Simulation summary

crystal	case	functional	remark	result
the aqueous cleavage of the B-O bond of [B(OH)2F-OSiH3]⁻ (a cluster model of borosilicate glass) by water	3 further explicit waters, in pure water, dissociative path	DLPNO-CCSD(T)/CBS//B3LYP-D4 plus ωB97M-V/SMD solvation	this method missed its lab check; the change with temperature is unreliable	log₁₀(k_TST/s⁻¹) per bond (pure H₂O, 80 °C) 1.6; log₁₀(k_TST/s⁻¹) per bond (pure H₂O, 160 °C) 2.2
the aqueous oxidation of the Si-Si bond of SiH(SiH3)2-SiH3 (a cluster model of silicon) by H2O2 with HCl	3 further explicit waters, etchant at 1 mol/L, its parts already together, one-step oxidation	LC-ωPBE-D3(BJ)/SMD//B3LYP-D4	this method missed its lab check; the change with temperature is unreliable	log10 of the per-bond transition state theory rate in s⁻¹ at 80 °C with 1 M preformed etchant complex -13.2
borosilicate glass B-O scission by H₃PO₄ (aqueous, cluster model B(OH)₂-OSi(OH)₃)	explicit solvation by 3 further H2O, 1 mol dm⁻³ etchant, by an associative mechanism	DLPNO-CCSD(T)/CBS//B3LYP-D4 plus ωB97M-V/SMD solvation	this method missed its lab check; the change with temperature is unreliable	log10 of the Eyring rate constant per bond (s⁻¹) at 80 °C and 1 M etchant 1.8; log10 of the Eyring rate constant per bond (s⁻¹) at 160 °C and 1 M etchant 1.8
the aqueous cleavage of the Si-N bond of Si(NHSiH3)2(NH2)-NHSiH3 (a cluster model of silicon nitride) by OH⁻	3 further explicit waters, etchant at 1 mol/L, associative path	ωB97M-V/C-PCM//B3LYP-D4	this method missed its lab check; the change with temperature is unreliable; ωB97M-V's Si-N barriers are far below those from measured etch rates	log10 of the Eyring rate constant per bond (s⁻¹) at 80 °C and 1 M etchant 2.4
water-induced Si–F scission in Si(OH)₂F-F under aqueous conditions	in neat water with 3 additional explicit waters, associative route	PBE0-D3(BJ)/SMD//B3LYP-D4	this method missed its lab check; the change with temperature is unreliable	log₁₀(k_TST/s⁻¹) per bond (pure H₂O, 80 °C) 5.0; log₁₀(k_TST/s⁻¹) per bond (pure H₂O, 160 °C) 4.8
Si–O cleavage reaction Si(OSiH₃)₂(CH₃)–OSiH₃ + HF₂⁻ + NH₄⁺ in water (cluster model of low-κ OSG)	explicit solvation by 3 extra waters, 1 molar etchant in preassociated form, associative channel	ωB97M-V/C-PCM//B3LYP-D4	this method missed its lab check; the change with temperature is unreliable	log10 of the per-bond transition state theory rate in s⁻¹ at 80 °C with 1 M preformed etchant complex 0.3
breaking of the Ge-H bond by aqueous HF₂⁻ in germanium modeled as the cluster GeH(GeH₃)₂-H	direct mechanism with no adduct intermediate, 6 additional explicit waters, etchant concentration 1 mol/L	ωB97M-V/C-PCM//B3LYP-D4	this method missed its lab check; the change with temperature is unreliable; ωB97M-V's barriers for Ge and SiGe are far above those from measured etch rates	log10 of the Eyring rate constant per bond (s⁻¹) at 80 °C and 1 M etchant -9.7
Zn-O bond cleavage in Zn(OH)(H₂O)₂-OIn(OH)₂(H₂O) (a cluster model for In, Ga, Zn or Sn oxides such as IGZO or ITO) by OH⁻ in aqueous solution	3 more waters included explicitly, 1 mol dm⁻³ etchant, proceeds by hydrolysis	LC-ωPBE-D3(BJ)/SMD//B3LYP-D4	this method missed its lab check; the change with temperature is unreliable; the metal has fewer neighbors than in many solids, so may react far more easily than its film; the metal may hold too few waters; ωB97M-V's barriers on metals are below measured ones; forms with a further bridge, which can be much lower, were left out	log10 of the Eyring rate constant per bond (s⁻¹) at 80 °C and 1 M etchant 5.6
NH₃-assisted hydrolysis of the Si–C bond in Si(OSiH₃)₃-CH₃ (a low-k organosilicate cluster model) in aqueous solution	explicit solvation by 3 further H2O, 1 mol dm⁻³ etchant, by an associative mechanism	r²SCAN-D4/SMD//B3LYP-D4	this method missed its lab check; the change with temperature is unreliable	log10 of the Eyring rate constant per bond (s⁻¹) at 80 °C and 1 M etchant -12.1
aqueous oxidation of the Si-C bond of Si(OH)3-CH2SiH3 (a cluster model of SiC or SiCO) by HO2⁻	microsolvated by 3 additional H2O, c(etchant) = 1 mol/L, oxidation in multiple steps	ωB97M-V/C-PCM//B3LYP-D4	this method missed its lab check; the change with temperature is unreliable; probably too high, as this functional overestimates saddles with a long O-O bond	log10 of the Eyring rate constant per bond (s⁻¹) at 80 °C and 1 M etchant -4.8
Si–O bond cleavage in Si(OH)₂F-OSiH₃ (a cluster model of SiO₂) by aqueous F⁻ in the presence of NH₄⁺	explicit solvation by 3 extra waters, 1 molar etchant in preassociated form, associative channel	r²SCAN-D4/SMD//B3LYP-D4	this method missed its lab check; the change with temperature is unreliable	log10 of the per-bond transition state theory rate in s⁻¹ at 80 °C with 1 M preformed etchant complex 3.6
the aqueous cleavage of the Si-Si bond of Si(SiH3)(OH)2-SiH3 (a cluster model of silicon) by acid hydrolysis with H3O⁺	3 further explicit waters, etchant at 1 mol/L, direct path with no adduct	LC-ωPBE-D3(BJ)/SMD//B3LYP-D4	this method missed its lab check; the change with temperature is unreliable; probably too high, as the hydronium must stay beside the bond	log10 of the Eyring rate constant per bond (s⁻¹) at 80 °C and 1 M etchant -11.4; log10 of the Eyring rate constant per bond (s⁻¹) at 160 °C and 1 M etchant -8.9
Si–O bond cleavage by HF in the low-k organosilicate cluster model Si(CH₃)(OH)₂-OSiH₃ in aqueous solution	explicit solvation by 3 further H2O, 1 mol dm⁻³ etchant, by an associative mechanism	r²SCAN-D4/SMD//B3LYP-D4	this method missed its lab check; the change with temperature is unreliable	log10 of the Eyring rate constant per bond (s⁻¹) at 80 °C and 1 M etchant 1.8
Hf(OH)₃-OSi(OH)₃ + HF₂⁻ reaction in water (Hf–O bond breaking, Hf silicate cluster model)	3 extra explicit H2O, [etchant] = 1 M, incoming ligand coordinates to the metal first	r²SCAN-D4/SMD//B3LYP-D4	this method missed its lab check; the change with temperature is unreliable; rough, as its top isn't a saddle; the metal has fewer neighbors than in many solids, so may react far more easily than its film; the metal may hold too few waters; ωB97M-V's barriers on metals are below measured ones; forms with a further bridge, which can be much lower, were left out	log10 of the Eyring rate constant per bond (s⁻¹) at 80 °C and 1 M etchant 4.7
[GeF₄-F]⁻ + OH⁻ reaction (Ge–F bond cleavage, aqueous)	explicit solvation by 3 further H2O, 1 mol dm⁻³ etchant, by an associative mechanism	LC-ωPBE-D3(BJ)/SMD//B3LYP-D4	this method missed its lab check; the change with temperature is unreliable; continuum solvation is poor at so high a charge	log10 of the Eyring rate constant per bond (s⁻¹) at 80 °C and 1 M etchant 4.0
aqueous cleavage of the Si-Si bond of SiH2-SiH2 in the ring SiH2(SiH2)3 (a cluster model of amorphous silicon) by F⁻	explicit solvation by 3 further H2O, 1 mol dm⁻³ etchant, by an associative mechanism	PBE0-D3(BJ)/SMD//B3LYP-D4	this method missed its lab check; the change with temperature is unreliable	log10 of the Eyring rate constant per bond (s⁻¹) at 80 °C and 1 M etchant 3.2
wet-etch step in which aqueous F⁻ breaks the Ge-O bond of GeF₃-OSiH₃ (cluster model for SiGe oxide)	explicit solvation by 3 further H2O, 1 mol dm⁻³ etchant, by an associative mechanism	r²SCAN-D4/SMD//B3LYP-D4	this method missed its lab check; the change with temperature is unreliable	log10 of the Eyring rate constant per bond (s⁻¹) at 80 °C and 1 M etchant 5.8
hydrolytic cleavage of the Si-Si bond of Si(OH)₃-SiH₃ in liquid water (cluster model for Si)	in neat water with 3 additional explicit waters, associative route	ωB97M-V/C-PCM//B3LYP-D4	this method missed its lab check; the change with temperature is unreliable	log₁₀(k_TST/s⁻¹) per bond (pure H₂O, 80 °C) -3.9; log₁₀(k_TST/s⁻¹) per bond (pure H₂O, 160 °C) -2.5
aqueous cleavage of the Si-O bond of Si(OH)2-O in the ring Si(OH)2O(SiH2O)4 (a cluster model of SiO2) by water (helped by H3PO4)	explicit solvation by 3 further H2O, 1 mol dm⁻³ etchant, by an associative mechanism	r²SCAN-D4/SMD//B3LYP-D4	this method missed its lab check; the change with temperature is unreliable	log10 of the Eyring rate constant per bond (s⁻¹) at 80 °C and 1 M etchant -1.1; log10 of the Eyring rate constant per bond (s⁻¹) at 160 °C and 1 M etchant -0.6
aqueous oxidation of the Si-P bond of SiH2(OH)-PH2 (a cluster model of phosphorus-doped silicon) by peracetic acid	microsolvated by 3 additional H2O, c(etchant) = 1 mol/L, oxidation in multiple steps	r²SCAN-D4/SMD//B3LYP-D4	this method missed its lab check; the change with temperature is unreliable; B3LYP-D4 and ωB97M-V disagree, so the saddle may be misplaced	log10 of the Eyring rate constant per bond (s⁻¹) at 80 °C and 1 M etchant 4.6
P–O bond cleavage in PO(OH)₂-OPO(OH)₂ (a cluster model of phosphosilicate glass) by HF₂⁻ in aqueous solution	explicit solvation by 3 further H2O, 1 mol dm⁻³ etchant, by an associative mechanism	PBE0-D3(BJ)/SMD//B3LYP-D4	this method missed its lab check; the change with temperature is unreliable	log10 of the Eyring rate constant per bond (s⁻¹) at 80 °C and 1 M etchant -1.1
Si–C cleavage reaction Si(OH)₃–CH₃ + F⁻ + NH₄⁺ in water (cluster model of low-k OSG)	explicit solvation by 3 extra waters, 1 molar etchant in preassociated form, associative channel	ωB97M-V/C-PCM//B3LYP-D4	this method missed its lab check; the change with temperature is unreliable	log10 of the per-bond transition state theory rate in s⁻¹ at 80 °C with 1 M preformed etchant complex -12.7
wet-etch step in which aqueous H₂O₂ breaks the Ti-O bond of the TiO₂ cluster model Ti(OH)₂F-OTi(OH)₃ while keeping its own O-O bond	3 extra explicit H2O, [etchant] = 1 M, incoming ligand coordinates to the metal first	PBE0-D3(BJ)/SMD//B3LYP-D4	this method missed its lab check; the change with temperature is unreliable; the metal has fewer neighbors than in many solids, so may react far more easily than its film; the metal may hold too few waters; ωB97M-V's barriers on metals are below measured ones; forms with a further bridge, which can be much lower, were left out	log10 of the Eyring rate constant per bond (s⁻¹) at 80 °C and 1 M etchant 5.2
the aqueous cleavage of the Si-H bond of Si(GeH3)2F-H (a cluster model of SiGe) by HF	3 further explicit waters, etchant at 1 mol/L, associative path	r²SCAN-D4/SMD//B3LYP-D4	this method missed its lab check; the change with temperature is unreliable	log10 of the Eyring rate constant per bond (s⁻¹) at 80 °C and 1 M etchant 4.7